{"formula": "zinc telluride", "xc": "DFT-LDA", "calculated bandgap energy [eV]": 1.38, "experimental value": "band gap 2.26 eV (cubic, 300 K)"}
{"formula": "CaZnGe", "sg": "P4/nmm, no. 129", "xc": "r2SCAN meta-GGA", "calculated bandgap energy [eV]": 0.00}